Calculated properties

PBEsol on r2SCAN geometries predicts that one impact of a neutral 25 eV H atom on SiO2 (amorphous, 1.4 free OH/nm²) (incidence along the surface normal, lateral distance 0.34 Å to the O atom 0.6 Å below the top and 1.46 Å to the Si atom 1.2 Å below the top, slab temperature 0 K, at peak projectile force) (remark: not checked against measurements; one trajectory, not a mean; a learned potential made the glass) has a potential energy referenced to the undisturbed surface and a distant projectile of 15.01 eV.

PBEsol on r2SCAN geometries gives one impact of a neutral 25 eV He atom on clean monoclinic HfO2(-111) surface (incidence along the surface normal, lateral distance 0.80 Å to the O atom 1.2 Å below the top and 1.59 Å to the Hf atom 1.2 Å below the top, slab temperature 0 K, at peak projectile force) (remark: not checked against measurements; one trajectory, not a mean) a potential energy referenced to the undisturbed surface and a distant projectile of 15.53 eV.

RPBE on r2SCAN geometries predicts that one impact of a neutral 15 eV Ar atom on F- and NH-containing amorphous Si3N4 after atomic rearrangement (0° incidence, aimed 0.1 Å from the midpoint of the widest opening between the uppermost atoms, line of flight 0.24 Å from a H atom lying 1.7 Å beneath the top and 0.37 Å from a N atom lying 2.5 Å beneath the top, T_slab = 0 K, at the force maximum on the projectile) (remark: not checked against measurements; one trajectory, not a mean; a learned potential made the glass) has a potential energy referenced to the undisturbed surface and a distant projectile of 5.75 eV.

r²SCAN gives one impact of a neutral 50 eV Ar atom on pristine (100) facet of TiN (incident at 55° from the normal, on a line that passes 1.89 Å from N at the top and 1.72 Å from Ti 0.2 Å below the top, slab at 0 K, at the moment of the greatest force on the projectile) (remark: not checked against measurements; one trajectory, not a mean) a potential energy referenced to the undisturbed surface and a distant projectile of 15.45 eV.

r2SCAN+rVV10 on r2SCAN geometries predicts that one impact of a neutral 25 eV Br atom on Br-passivated 2×1 Si(100) surface with each dimer atom capped by a single Br (impinging along the normal, aimed 0.1 Å from the highest Si, with the line 0.77 Å from an Br atom 2.1 Å over the top and 0.10 Å from an Si atom in the top level, surface at 0 K, at maximum projectile force) (remark: not checked against measurements; one trajectory, not a mean) has a potential energy referenced to the undisturbed surface and a distant projectile of 10.05 eV.